According to r2SCAN+rVV10, CdSn₂O₂I₂ (space group C2/m) has a mass density of 6.066 g cm⁻³, a ⟨dNN⟩ of 2.396 Å, a lattice parameter a of 12.64 Å, a b-axis length of 3.894 Å, a lattice parameter c of 8.428 Å and an angle β between the conventional lattice vectors a and c of 123.0 °. According to r2SCAN, Cs₂GeCl₃Br (space group I4mm) has a mass density of 3.524 g cm⁻³, a ⟨dNN⟩ of 2.935 Å, a lattice parameter a of 5.288 Å, a lattice parameter c of 17.68 Å and an average distance from the Ge site to its 6 nearest neighbors of 2.681 Å. At the HSE06 level, ordered In₀.₅Sc₀.₅N (space group P3m1) shows a mass density of 5.563 g cm⁻³, a ⟨dNN⟩ of 2.154 Å, a lattice parameter a of 3.731 Å and a lattice parameter c of 18.61 Å. At the r2SCAN level, In₂Ir₃Sc₂ (space group R3m) shows a mass density of 11.50 g cm⁻³, a ⟨dNN⟩ of 2.723 Å, a lattice parameter a of 4.544 Å, a lattice parameter c of 21.71 Å and an average first-shell bond length around the In site of 2.895 Å. At the PBEsol level, Al₅NiMn₄ (space group P4/mmm) shows a mass density of 5.489 g cm⁻³, a ⟨dNN⟩ of 2.542 Å, a lattice parameter a of 2.751 Å, a lattice parameter c of 16.52 Å and an average distance from the Ni site to its 12 nearest neighbors of 2.569 Å. According to PBEsol, PdCo₂Si₂ (space group P3m1) has a mass density of 7.035 g cm⁻³, a ⟨dNN⟩ of 2.336 Å, a lattice parameter a of 3.608 Å, a lattice parameter c of 11.74 Å and an average first-shell bond length around the Pd site of 2.456 Å. At the r2SCAN level, Pb₄CdSeTe₄ (space group Imm2) shows a mass density of 7.564 g cm⁻³, a ⟨dNN⟩ of 2.984 Å, a lattice parameter a of 4.575 Å, a b-axis length of 31.33 Å, a lattice parameter c of 4.689 Å and an average distance from the Pb site to its 4 nearest neighbors of 3.183 Å. According to r2SCAN, Sn₄Cu₂NbZr (space group Cm) has a mass density of 8.435 g cm⁻³, a ⟨dNN⟩ of 2.765 Å, a lattice parameter a of 17.36 Å, a b-axis length of 5.786 Å, a lattice parameter c of 9.241 Å and an angle β between the conventional lattice vectors a and c of 90.11 °.